## Ta2C (P-3m1), dissolved Os, rich limits set by the pure elements or spontaneous vacancies, ignoring other compounds
DFT (r2SCAN) results
remark: this method missed its lab check
equilibrium activation energy of diffusion by Ta vacancies, from its most stable site (Ta-rich): 8.40 eV
equilibrium activation energy of diffusion by Ta vacancies, from its most stable site (C-rich): 7.30 eV